DFT results

hexagonal La₂O₃, vacancy–vacancy defect pair (VLa–VO); r2SCAN meta-GGA (remark: the host may rearrange around v_La–v_O(0)); metastable transition level above valence band (0/-1): 0.15 eV
KScO₂ [R-3m, No. 166], O self-interstitial (Oᵢ); r2SCAN with HSE06 band edges (remark: further charges may be stable); unpaired electrons (charge +1): 1; unpaired electrons (charge 0): 0.00; unpaired electrons (charge -2): 0.00